## α-cristobalite SiO2(101) with 4.9 single silanols per nm², band of the C-C stretch of CH3 bonded to C (mixed with the Si-O stretch of O bonded to C and Si; O-C stretch of CH2 bonded to C and O; one mode per cell) at the reacting site after the step O-H* + SiMe3(OEt) → O-SiMe2(OEt)* + CH4, 1.6 nm² cell
r²SCAN+rVV10 results
remark: not checked against measurements; the product may have lower forms
infrared band strength per cell for out-of-plane polarisation: 15 km/mol

## gas-phase abstraction SiH(N(CH3)2)3 + NH2 → Si(N(CH3)2)3 + NH3
transition-state theory with Eckart tunneling on ωB97M-V//ωB97X-D3(BJ) results
log10 of the high-pressure-limit rate constant (cm³ molecule⁻¹ s⁻¹) at 100 °C: -14.7
log10 of the high-pressure-limit rate constant (cm³ molecule⁻¹ s⁻¹) at 200 °C: -14.3
log10 of the high-pressure-limit rate constant (cm³ molecule⁻¹ s⁻¹) at 300 °C: -13.9
log10 of the high-pressure-limit rate constant (cm³ molecule⁻¹ s⁻¹) at 400 °C: -13.7

## amorphous Ga-Zn oxide (Ga:Zn = 5:1), O atom (bonded to 4 Ga; to 3 Ga without the defect; 2.53 Å from the defect) at an O vacancy holding two H (charge 0; as two H on metals; the missing O was bonded to 3 Ga; nearest metals Ga at 1.8 Å, Ga at 2.1 Å, Ga at 2.2 Å, Ga at 3.1 Å and Zn at 3.4 Å)
LAK on r²SCAN geometries results
remark: such values missed their lab check; a learned potential made the glass; the sign means little, as η is near 1
¹⁷O C_Q: -1.52 MHz

## interstitially incorporated Ni in amorphous Ta3N5, charge state q = 0, lowest-energy site per supercell, averaged over supercells
PBEsol on r²SCAN geometries results
remark: not checked against measurements; a learned potential made the glass; charge or spin leaves the guest in some cells; an electronic state is unsure
incorporation energy with respect to bulk Ni: -0.21 eV
solution energy relative to a free Ni atom: -5.67 eV

## amorphous multicomponent oxide with In, Ga and Zn cations in a mole ratio of 3:2:1, O atom (of a hydroxyl; neighbours Ga at 1.90 Å (which has 4 O), Zn at 2.00 Å (5 O); H at 1.000 Å; 1.0 Å from the defect) at interstitial H (charge +1; as a hydroxyl; nearest metals Ga at 2.2 Å, Ga at 2.4 Å, Zn at 2.5 Å, In at 3.0 Å and In at 3.0 Å), broadening width 1 eV, energies corrected to reproduce the experimental peak in ZnO
r²SCAN with a full core hole results
remark: not checked against measurements; a learned potential made the glass
O K-edge XAS cross section at the maximum of the sole peak: 1.83 Mb

## α-Ga2O3 (R-3c) containing 1.3×10²¹ cm⁻³ substitutional Sb on Ga sites (3.12% site fraction), periodic charge-neutral doping, pristine r2SCAN lattice constants, SOC not included
HSE06 on r²SCAN geometries results
remark: not checked against measurements
ΔEV on doping (host-core aligned): -0.017 eV
remaining spectral weight at the top of the valence band: 95 %
Sb-projected weight of the valence-band edge: 0.5 %

## Si on Hf's site near the interface of monoclinic HfO2(001) on amorphous SiO2, interface 1 + 3.9 Å into m-HfO2, 7 oxygen neighbours
HSE06 results
remark: one site in one model; a metastable level; includes a wider rearrangement of the stack; involves a charge at which the stack's own anions bond to each other; this method missed its lab check; includes rebonding
ΔQ (+2/+1): 13.3 amu^½ Å

## loss of H⁺ and H2O from [Zr(C2O4)(H2O)6]²⁺ to give [Zr(C2O4)(OH)(H2O)4]⁺ in aqueous solution, ligand, in any protonation state: oxalate
LC-ωPBE-D3(BJ)/SMD//B3LYP-D4 with no outer waters and a literature proton hydration energy results
remark: the same calculation in ωB97M-V/SMD missed its lab check; the method's mean absolute error on like measurements is 4.1 log units
pKa (25 °C): -4.1

## β-silicon nitride (#176), silicon-carbon pair (Si(N)–C(N)), charge -1, spin 1/2, on the N site with 3 Si at a mean 1.73 Å and the N site with 3 Si at a mean 1.73 Å, about C1 symmetry, nucleus: Si with 4 N at 1.69 to 1.73 Å, 2.99 Å from the atom with the most spin
HSE06 results
remark: this charge is never the stable one; the isotropic part lacks core polarization
²⁹Si isotropic hyperfine coupling constant: -47.9 MHz
anisotropic part b of the silicon-29 hyperfine interaction (where A∥ = a + 2b): -1.72 MHz

## adsorbed tantalum cluster of 6 atoms on clean TaC(100), putative global minimum, unreacted with the surface
PBEsol results
remark: the same calculation in r2SCAN+rVV10 missed its lab check; the intact adatom is only metastable; a larger cell may hold a lower, longer shape
cluster binding energy per atom vs. separated adatoms on the surface (positive = bound): 1.97 eV
E_(N−1) + E1 − EN (adsorbed clusters and isolated adatom): 2.92 eV

## gas-phase reaction ZrCpCl3 → ZrCl3 + Cp
a collision-limit estimate on PBE0-D3(BJ) results
remark: not checked against measurements
common logarithm of an upper bound on the high-pressure-limit rate constant in s⁻¹ at 200 °C: -25.4
common logarithm of an upper bound on the high-pressure-limit rate constant in s⁻¹ at 300 °C: -17.6
common logarithm of an upper bound on the high-pressure-limit rate constant in s⁻¹ at 400 °C: -12.1

## amorphous multicomponent oxide with In, Ga and Zn cations in a mole ratio of 3:1:1, H atom (neighbours Zn at 1.66 Å (which has 4 O), In at 2.15 Å (5 O), In at 2.36 Å (5 O); nearest O at 2.42 and 2.47 Å) at an O vacancy with one H 2.9 Å away (charge 0; as H on metal; the missing O was bonded to 2 In, 1 Ga and 1 Zn; the metals nearest to the vacant site are Ga at 1.6 Å, In at 2.2 Å, In at 2.3 Å, Zn at 2.4 Å and Ga at 3.2 Å)
HSE06 on r²SCAN geometries results
remark: a learned potential made the glass; the structure isn't a minimum in HSE06; it may ionize in a larger cell; this form is never the stable one in HSE06
spin-up minus spin-down s-electron count in the atomic PAW sphere: 0.012 electrons

## polar orthorhombic hafnia (#29), nitrogen-aluminum pair (N(O)–Al(Hf)), charge +1, spin 1/2, on the O site with 3 Hf at a mean 2.10 Å, about C1 symmetry, nucleus: N with 1 O at 1.41 Å, 1 Al at 1.93 Å and 1 Hf at 2.34 Å, part of the defect and with the most spin
HSE06 results
remark: the electron may be partly the host's own
a_iso(¹⁴N): 33.3 MHz
dipolar hyperfine coupling T of ¹⁴N (A∥ = A_iso + 2T): 42.2 MHz
e²Qq/h (¹⁴N): -6.73 MHz
electric field gradient asymmetry parameter: 0.61
atomic spin population (Voronoi partitioning): 0.815 electrons
site-projected net spin of s character (PAW sphere): 0.022 electrons

## indium gallium oxide (amorphous, 1 In per 5 Ga), O atom (neighbours Ga at 1.89 Å (which has 4 O), Ga at 1.90 Å (4 O), Ga at 2.02 Å (4 O); 1.98 Å from the defect) at an O vacancy (charge 0; the missing O was bonded to 3 Ga; nearest metals Ga at 1.5 Å, Ga at 1.7 Å, Ga at 1.9 Å, Ga at 3.6 Å and Ga at 3.6 Å), broadening width 1 eV, energies corrected to reproduce the experimental peak in ZnO
r²SCAN with half a core hole results
remark: such values missed their lab check; a learned potential made the glass
O K-edge XANES peak energy (peak 5 of 5): 541.6 eV

## antiparallel heterostructure with CdI2-type ZnCl2 as the upper layer and HfS2 as the lower layer, AbC BaC stacked, stacking listed bottom to top, anions in uppercase, layers strained to a common in-plane lattice constant
HSE06 on r²SCAN+rVV10 geometries results
remark: not checked against measurements
VB edge position at Γ relative to E_vac on the upper side: -6.885 eV
layer-resolved VBM weight (layer 1, numbered bottom to top): 100 %
layer-resolved VBM weight (layer 2, numbered bottom to top): 0.00 %
conduction band edge at M with respect to the vacuum level above the slab: -4.946 eV
share of the CBM partial charge density in layer 1 from the bottom: 100 %
share of the CBM partial charge density in layer 2 from the bottom: 0.00 %

## Al/Pt(111) (single adatom, 1.5% biaxial compression)
r²SCAN+rVV10 results
remark: the program warned about an electronic state
shortest adatom–Pt bond length at the global-minimum site: 2.40 Å
height h at the preferred adsorption site, above the top atom of the clean surface: 1.84 Å
Bader charge at the lowest-energy site: 1.52 e
abs(ms) of the adatom from Hirshfeld partitioning, lowest-energy adsorption site: 0.00 μ_B
energy in the hcp hollow less that in the fcc hollow: -0.024 eV